Computed values

r2SCANh gives Bi2Fe2O5(OH)2 in Cc a magnetic moment of 0.00 μB/atom.
r2SCAN+U gives NiAlTaO6 in P6322, no. 182 a magnetic moment of 0.00 μB/atom.
r2SCAN+rVV10 gives TiSnO4 in Cmmm, no. 65 a magnetic moment of 0.00 μB/atom.
r2SCAN+U gives Sc3WO6 in R-3, no. 148 a magnetic moment of 0.00 μB/atom.